DFT results

CsRbSCl6 in I-4m2
functional: PET-MAD-S 1.6 (machine-learned potential)
V/N: 28.9 Å³/atom